Simulation summary

[ωB97M-V//r2SCAN+rVV10] crystalline CaF₂ in Fm-3m, etch reaction CaF2(s) + Hhfac(g) → CaF(hfac)(g) + HF(g) (remark: only r2SCAN+rVV10 has a lab check's verdict): overall reaction energy per atom removed = 3.70 eV
[HSE06-D3(BJ)//r2SCAN+rVV10] ZnF₂(110) slab, reaction Zn* + 2 F* + Si(CH3)3(OCH3)(g) → Zn vacancy + ZnF(OCH3)(g) + SiF(CH3)3(g) at a top Zn atom (originally bonded to 5 F), 1.65 nm² surface cell (remark: r2SCAN+rVV10 missed its lab check on which materials etch): overall reaction energy per atom removed = 3.45 eV
[RPBE//r2SCAN+rVV10] NiCl₂(101̄4) slab, reaction Ni* + 2 Cl* + 2 iPrOH(g) → Ni vacancy + Ni(OiPr)2(g) + 2 HCl(g) at a top Ni atom (originally bonded to 5 Cl), 1.44 nm² surface cell (remark: r2SCAN+rVV10 missed its lab check on which materials etch): overall reaction energy per atom removed = 2.66 eV
[rev-vdW-DF2//r2SCAN+rVV10] amorphous-phase AlF₃, reaction Al* + 3 F* + Al(CH3)3(g) → Al vacancy + AlF2(CH3)(g) + AlF(CH3)2(g) at a top Al atom (originally bonded to 5 F), 1.39 nm² surface cell (remark: r2SCAN+rVV10 missed its lab check on which materials etch; one site of one small amorphous model): overall reaction energy per atom removed = 3.25 eV